LC-ωPBE-D3(BJ)/SMD//B3LYP-D4 predicts that the aqueous oxidation of the Si-Ge bond of SiH2(GeH3)-GeH3 (a cluster model of SiGe) by peracetic acid with HF (3 extra waters included explicitly, relative to the preassociated etchant at 1 M, single-step oxidation path) (remark: this method missed its lab check; the change with temperature is unreliable; ωB97M-V's barriers for Ge and SiGe are far above those from measured etch rates) has a log10 of the Eyring rate constant per bond (s⁻¹) at 80 °C and 1 M preassociated etchant of -8.8.

DLPNO-CCSD(T)/CBS//B3LYP-D4 plus ωB97M-V/SMD solvation predicts that the aqueous cleavage of the Si-Si bond of SiH(OH)-SiH2 in the ring SiH(OH)(SiH2)3 (a cluster model of amorphous silicon) by F⁻ (3 further explicit waters, etchant at 1 mol/L, associative path) (remark: this method missed its lab check; the change with temperature is unreliable) has a lg(k/s⁻¹) per bond from Eyring theory at 80 °C and c(etchant) = 1 mol/L of 5.0.

r²SCAN-D4/SMD//B3LYP-D4 gives the splitting of the Si–N linkage of Si(OSiH3)3-NHSiH3 (a molecular model of silicon oxynitride) by a molecule of H3PO4 in aqueous media (extra explicit waters: 3, etchant: 1 M, mechanism: associative) (remark: this method missed its lab check; the change with temperature is unreliable; ωB97M-V's Si-N barriers are far below those from measured etch rates) a lg(k/s⁻¹) per bond from Eyring theory at 80 °C and c(etchant) = 1 mol/L of 2.5 and a lg(k/s⁻¹) per bond from Eyring theory at 160 °C and c(etchant) = 1 mol/L of 2.4.

ωB97M-V/C-PCM//B3LYP-D4 predicts that H2F3⁻ attack on Si(OSiH3)3–H (molecular model of native silicon oxide) in water with rupture of the Si–H bond (extra explicit waters: 3, etchant: 1 M, mechanism: associative) (remark: this method missed its lab check; the change with temperature is unreliable; B3LYP-D4 and ωB97M-V disagree, so the saddle may be misplaced) has a lg(k/s⁻¹) per bond from Eyring theory at 80 °C and c(etchant) = 1 mol/L of -2.1.

PBE0-D3(BJ)/SMD//B3LYP-D4 gives Ge-Si bond oxidation in SiGe (modeled as a Ge(SiH3)2F-SiH3 cluster) by peracetic acid (PAA) in aqueous solution (reactants plus 3 explicit H2O, etchant conc. 1 M, multistep oxidative route) (remark: this method missed its lab check; the change with temperature is unreliable; ωB97M-V's barriers for Ge and SiGe are far above those from measured etch rates) a lg(k/s⁻¹) per bond from Eyring theory at 80 °C and c(etchant) = 1 mol/L of 0.5.

ωB97M-V/C-PCM//B3LYP-D4 gives the aqueous oxidation of the Si-Ge bond of SiH(GeH3)(SiH3)-GeH3 (a cluster model of SiGe) by HO2⁻ (3 further explicit waters, etchant at 1 mol/L, multistep oxidation) (remark: this method missed its lab check; the change with temperature is unreliable; ωB97M-V's barriers for Ge and SiGe are far above those from measured etch rates) a lg(k/s⁻¹) per bond from Eyring theory at 80 °C and c(etchant) = 1 mol/L of 4.8.

PBE0-D3(BJ)/SMD//B3LYP-D4 gives the aqueous cleavage of the Al-N bond of Al(OH)2(H2O)-NHAl(OH)2(H2O) (a cluster model of AlN) by HF2⁻ with NH4⁺ (3 further explicit waters, etchant at 1 mol/L, its parts already together, a path on which the metal first binds the new group) (remark: this method missed its lab check; the change with temperature is unreliable; the metal has fewer neighbors than in many solids, so may react far more easily than its film; the metal may hold too few waters; ωB97M-V's barriers on metals are below measured ones; forms with a further bridge, which can be much lower, were left out) a log10 of the Eyring rate constant per bond (s⁻¹) at 80 °C and 1 M preassociated etchant of 7.0.

r²SCAN-D4/SMD//B3LYP-D4 predicts that the aqueous cleavage of the Si-O bond of Si(OH)3-OH by NH2O⁻ (3 further explicit waters, etchant at 1 mol/L, associative path) (remark: this method missed its lab check; the change with temperature is unreliable) has a lg(k/s⁻¹) per bond from Eyring theory at 80 °C and c(etchant) = 1 mol/L of 1.9.

r²SCAN-D4/SMD//B3LYP-D4 predicts that the cleavage of the silicon–chlorine bond by aqueous F⁻ on a halogen-etched silicon surface modeled as a SiH(SiH3)2–Cl cluster (extra explicit waters: 3, etchant: 1 M, mechanism: associative) (remark: this method missed its lab check; the change with temperature is unreliable; rough, as its top isn't a saddle) has a lg(k/s⁻¹) per bond from Eyring theory at 80 °C and c(etchant) = 1 mol/L of 6.7.

ωB97M-V/C-PCM//B3LYP-D4 predicts that the H2O2-induced oxidation in water of the Ge–Si linkage in a Ge(SiH3)(OH)2–SiH3 cluster representing SiGe (reactants plus 3 explicit H2O, etchant conc. 1 M, multistep oxidative route) (remark: this method missed its lab check; the change with temperature is unreliable; ωB97M-V's barriers for Ge and SiGe are far above those from measured etch rates) has a lg(k/s⁻¹) per bond from Eyring theory at 80 °C and c(etchant) = 1 mol/L of -1.7.

r²SCAN-D4/SMD//B3LYP-D4 predicts that the oxidative attack of HOCl on the Si–Si bond of SiH2(SiH3)–SiH3 (a cluster representing silicon) in water (etchant conc. 1 M, single-step oxidation, 3 added explicit H₂O) (remark: this method missed its lab check; the change with temperature is unreliable) has a lg(k/s⁻¹) per bond from Eyring theory at 80 °C and c(etchant) = 1 mol/L of 0.8.

ωB97M-V/C-PCM//B3LYP-D4 gives the aqueous cleavage of the Si-N bond of Si(OH)2-NH in the ring Si(OH)2NH(SiH2NH)2 (a cluster model of silicon nitride) by water (direct pathway with no adduct intermediate, in pure water, 3 extra water molecules treated explicitly) (remark: this method missed its lab check; the change with temperature is unreliable; ωB97M-V's Si-N barriers are far below those from measured etch rates) a log10 of the pseudo-first-order Eyring rate constant per bond in s⁻¹ at 80 °C in pure water of -3.5 and a log10 of the pseudo-first-order Eyring rate constant per bond in s⁻¹ at 160 °C in pure water of -2.1.

DLPNO-CCSD(T)/CBS//B3LYP-D4 plus ωB97M-V/SMD solvation predicts that the aqueous oxidation of the Si-H bond of SiH(SiH3)2-H (a cluster model of silicon) by H2O2 with HF (3 extra waters included explicitly, relative to the preassociated etchant at 1 M, single-step oxidation path) (remark: this method missed its lab check; the change with temperature is unreliable; B3LYP-D4 and ωB97M-V disagree, so the saddle may be misplaced) has a log10 of the Eyring rate constant per bond (s⁻¹) at 80 °C and 1 M preassociated etchant of -10.2.

ωB97M-V/C-PCM//B3LYP-D4 gives the aqueous cleavage of the Si-N bond of Si(SiH3)(NH2)2-NHSiH3 (a cluster model of silicon-rich nitride) by F⁻ (extra explicit waters: 3, etchant: 1 M, mechanism: associative) (remark: this method missed its lab check; the change with temperature is unreliable; the vibrations don't confirm a saddle; ωB97M-V's Si-N barriers are far below those from measured etch rates) a lg(k/s⁻¹) per bond from Eyring theory at 80 °C and c(etchant) = 1 mol/L of -1.3.

PBE0-D3(BJ)/SMD//B3LYP-D4 predicts that Ge–Sn bond cleavage in GeH3-SnH3 (a cluster model of GeSn) by HF in aqueous solution (3 extra explicit H2O, [etchant] = 1 M, direct route, no adduct) (remark: this method missed its lab check; the change with temperature is unreliable) has a lg(k/s⁻¹) per bond from Eyring theory at 80 °C and c(etchant) = 1 mol/L of -9.4.

DLPNO-CCSD(T)/CBS//B3LYP-D4 plus ωB97M-V/SMD solvation gives the HCl-induced splitting of the Si–N bond in a water-solvated silicon nitride cluster (Si(NH2)3-NH2) (explicit solvation by 3 extra waters, 1 molar etchant in preassociated form, direct channel, not via an adduct) (remark: this method missed its lab check; the change with temperature is unreliable; a lower path may exist; ωB97M-V's Si-N barriers are far below those from measured etch rates) a log10 of the Eyring rate constant per bond (s⁻¹) at 80 °C and 1 M preassociated etchant of 5.7.